Simulation summary

DFT (r2SCAN) run on Nb2HfSrO8 (space group P-3m1) finished: mass density = 4.729 g/cm3, average nearest-neighbor distance = 1.918 Å, length of lattice vector a = 5.878 Å, unit-cell parameter c = 6.805 Å, average nearest-neighbor distance at the 4-coordinate Nb site = 1.848 Å
hybrid DFT (HSE06) run on ordered K0.5Li0.5TaO3 (space group Pmm2) finished: me* = 0.47 m0
HSE03 run on CuAuSc (space group Cmcm), on the lattice of ScNiCu finished: density of states N(E) averaged over approximately EF ± 0.2 eV = 0.380 states/eV per atom
DFT (r2SCAN) run on ordered Mg0.25Zn0.75Se (space group P-4m2) finished: formation energy from the elements = -0.99 eV/atom
hybrid DFT (HSE06) run on hexagonal FeInO3 (remark: not the ground state) finished: lowest zone-centre optic mode frequency (negative when imaginary) = 80.39 cm-1
DFT-PBEsol run on ordered Sr0.5Ca1.5Cu (space group P4mm) finished: ρ0λ within the basal plane = 14.40 10⁻¹⁶ Ω m², ρλ along the c-axis = 15.24 10⁻¹⁶ Ω m², isotropic Poisson ratio (VRH) = 0.257, vL (polycrystal) = 3.848 km/s, isotropic aggregate VS = 2.200 km/s, Debye temperature (elastic) = 238.0 K
r2SCAN+rVV10 run on Hf3Ru2Co (space group P4/mmm) finished: density of states N(E) averaged over approximately EF ± 0.2 eV = 0.488 states/eV per atom
PBEsol+U+D3(BJ)-ATM run on Zn2BeS3 (space group P3m1), at 1 GPa finished: lowest zone-centre optic mode frequency (negative when imaginary) = 63.20 cm-1, ⟨ε∞⟩ = 5.700, direction-averaged n(0) = 2.388, extraordinary minus ordinary refractive index = 0.029
SCAN+rVV10 run on Y2AsO2 (space group I4/mmm) finished: volume per atom = 18.0 Å³/atom
optB88-vdW run on ordered Sn0.5Ge0.5Se0.5Te0.5 (space group P2_1/m), +1% uniaxial strain along [010] finished: energy relative to the unstrained structure = 0.363 meV atom⁻¹, uniaxial normal stress (compression negative) = 0.414 GPa
hybrid DFT (HSE06) run on ordered Hg0.25Zn0.75Se (space group P-43m) finished: calculated E_gap = 1.57 eV
mBEEF run on GaHf2C (space group P6_3/mmc) finished: density of states N(E) averaged over approximately EF ± 0.2 eV = 0.270 states/eV per atom